{"formula": "ilmenite-type magnesium metastannate", "sg": "R-3", "xc": "PBE+D3(BJ)", "bulk elastic modulus [GPa]": 139}
{"formula": "palladium", "sg": "Fm-3m", "xc": "PBEsol", "bulk elastic modulus [GPa]": 207, "expt.": "bulk modulus = 180 GPa (fcc)"}